Calculations on a surface O atom (bonded to 2 Hf, and to C of the adsorbate; 0.9 Å below the adsorbate-free surface's top heavy atom) beside intact adsorbed CF2 on hydroxylated m-HfO2(-111) with terminal and bridging OH coverages of 2.3 and 2.3 nm⁻² (adsorbate coverage of 0.76 per nm²) with PBEsol ΔSCF on r²SCAN+rVV10 geometries (remark: its lab check passed, but had no case like this; at best metastable, as a reacted form is lower; a bond of the surface opens) yield a core-level O 1s binding energy (from the vacuum level of the adsorbate-free surface, calibrated to one measured line) of 536.96 eV and a core-level O 1s binding-energy shift (relative to the substrate's own line) of 1.61 eV.